Simulation summary

According to harmonic transition-state theory on r²SCAN+rVV10//rev-vdW-DF2, the reaction CH3CH2I* → C2H5* + I* on Mo(110) precovered with 3.6 PF3 per nm² (1.12 nm² cell) (remark: the same calculation in rev-vdW-DF2 missed its lab check on clean surfaces' barriers; any barrier to entering the layer is left out; further bonds break past the saddle) has a log10(sr) at 300 °C, with sr the reactive sticking coefficient without blocking by the layer of 0.0.